- Cd<sub>2</sub>AsI (#160): DFT (LDA) volume per atom 31.0 Å³ per atom
- Pt (Fm-3m): GFN1-xTB (tight binding) C11 196.5 GPa, C12 192.9 GPa, C44 -29.87 GPa [lab value: C11 = 346.7 GPa (fcc, 298 K), C12 = 250.7 GPa (fcc, 298 K), C44 = 76.5 GPa (fcc)]
- WMo3S3Te5 (Pm), at 3 GPa: GLLB-SC electron band mass 0.54 m_e
- CaPbHfTiO6 (Pm), at 6 GPa: PET-OMat-S (machine-learned potential) volume per atom 12.8 Å³ per atom
- W<sub>2</sub>N (#162), biaxially strained by +1% in the (0001) plane: PET-OMat-S (machine-learned potential) elastic strain energy 2.208 meV/atom, average in-plane normal stress (+ tensile, − compressive) 2.713 GPa
- ordered W<sub>0.5</sub>Mo<sub>0.5</sub>IrCo<sub>2</sub> (#38), +3.6% shear deformation between [001] and [100]: DFT-PBEsol net magnetization 0.18 μB per atom
- CaYGaO<sub>4</sub> (#107): MACE-MPA-0 (machine-learned potential) frequency of the lowest Γ-point optical mode (negative values denote imaginary frequencies) -51.26 cm⁻¹
- 2H-PbI<sub>2</sub>, biaxially strained by +1.5% in the (0001) plane: rev-vdW-DF2 elastic strain energy 1.467 meV/atom, average in-plane normal stress (+ tensile, − compressive) 0.363 GPa
- PdNiSi<sub>2</sub> (#26): DFT-PBEsol electronic DOS in a window of about ±0.2 eV centered on the Fermi energy 0.277 states/eV per atom
- SnGeSTe (R3m), -1.2% biaxial strain in the (0001) plane: rev-vdW-DF2 frequency of the lowest Γ-point optical mode (negative values denote imaginary frequencies) 62.45 cm⁻¹
- Ca<sub>2</sub>Mg<sub>2</sub>OF<sub>6</sub> (#59): MACE-MPA-0 (machine-learned potential) volume per atom 13.0 Å³ per atom
- Zr<sub>3</sub>Si<sub>3</sub>N<sub>8</sub> (#5): PET-OMAD-S+D3(BJ) (machine-learned potential) formation energy from the elements -1.35 eV per atom
- ordered Cd<sub>0.25</sub>Zn<sub>0.75</sub>Se<sub>0.25</sub>Te<sub>0.75</sub> (#123): DFT (LDA) (remark: doubtful: it includes the strain energy of another functional's geometry) formation energy from the elements -0.19 eV per atom
- Co<sub>4</sub>Pd (#71): PET-OMat-S (machine-learned potential) volume per atom 11.9 Å³ per atom
- TaNb<sub>2</sub>C<sub>3</sub> (#71), biaxially strained by +2% in the (001) plane: PET-OMAD-S (machine-learned potential) (remark: without LO-TO splitting) ω<sub>max</sub>(Γ) 632 cm⁻¹
- CuI (P3m1), +2% biaxial strain in the (0001) plane: PBE+D3 calculated smallest direct gap 1.708 eV [lab value: unstrained CuI (γ, cubic, F-43m): band gap = 3.12 eV (direct, at low temperature)]
- ordered SnSi<sub>1.5</sub>Ge<sub>1.5</sub>C (#160), biaxially strained by +2.4% in the (0001) plane: DFT-PBEsol volume per atom 19.7 Å³ per atom
- CdHgSTe (P4/mmm), at 3 GPa: DFT-PBE electronic DOS in a window of about ±0.2 eV centered on the Fermi energy 0.285 states/eV per atom, average Fermi velocity 7.228 10⁵ m/s
- ordered Ti<sub>2</sub>In<sub>0.5</sub>Al<sub>0.5</sub>N (#187), biaxially strained by -2.4% in the (11-20) plane: PET-OMAD-S (machine-learned potential) volume per atom 13.0 Å³ per atom
- InGaAlN<sub>3</sub> (#44): DFT-PBE unit-cell edge length a 3.070 Å, lattice parameter b 4.406 Å, lattice parameter c 9.330 Å, theoretical density 6.672 g/cm^3, nearest-neighbor distance averaged over all atoms 2.088 Å
- alpha-cristobalite SiO<sub>2</sub>, biaxially strained by -0.75% in the (001) plane: DFT-PBEsol elastic strain energy 0.591 meV/atom, average in-plane normal stress (+ tensile, − compressive) -0.379 GPa
- VNbO<sub>4</sub> (#113), AFM stacking of FM (100) layers: DFT-PBEsol (remark: doubtful) electronic DOS in a window of about ±0.4 eV centered on the Fermi energy 0.561 states/eV per atom
- SnMgO<sub>2</sub> (#11): PBE+D3(BJ) volume per atom 16.0 Å³ per atom
- ZrSe<sub>3</sub> (#11), +2% uniaxial strain parallel to [010]: r2SCAN+D3(BJ) maximum distance from Se to its first-shell neighbors 2.880 Å, average Poisson strain -0.474 %
- VO<sub>2</sub> (#136), using the NbO<sub>2</sub> cell parameters: DFT-PBE net magnetization 0.33 μB per atom
- Sc<sub>5</sub>Al<sub>2</sub>N<sub>7</sub> (#166), biaxially strained by +0.5% in the (0001) plane: DFT-PBE (remark: doubtful: the gap is so narrow that the bands may be crossed or inverted) calculated band gap 0.13 eV
- YbSi (#63), +0.8% uniaxial strain parallel to [100]: DFT-r2SCAN volume per atom 23.0 Å³ per atom
- W2SSe3 (P3m1), +1% uniaxial strain along [1-100]: rev-vdW-DF2 calculated band gap 0.76 eV
- ordered Ge<sub>0.25</sub>Si<sub>0.75</sub> (#115), biaxially strained by -1.5% in the (001) plane: GW (G0W0 from PBE) calculated band gap 0.69 eV
- AlBAs2 (I212121): DFT-r2SCAN maximum distance from As to its first-shell neighbors 2.146 Å
- Al2SbAs (P-4m2), on the lattice of Ga2SbAs: DFT-r2SCAN VRH shear modulus G 38.07 GPa, Young's modulus (Voigt–Reuss–Hill average) 96.31 GPa, C11 126.3 GPa, C12 27.77 GPa, C13 50.99 GPa
- hexagonal-diamond Ge (P63/mmc): DFT-r2SCAN C44 44.05 GPa, isotropic Poisson ratio (VRH) 0.195, empirically estimated Vickers hardness 8.166 GPa, longitudinal sound velocity v<sub>l</sub> (polycrystalline) 5.197 km s⁻¹, aggregate shear-wave velocity V<sub>S</sub> 3.198 km s⁻¹, Debye temperature from elastic constants 370.5 K [lab value: Ge (Fd-3m): microindentation hardness = 800 kgf/mm² (single crystal), longitudinal speed of sound = 5400 m/s (low frequency), transverse speed of sound = 3.26 km/s, Debye temperature = 360 K (approximate value); Ge (cubic, Fd-3m): Poisson's ratio = 0.278]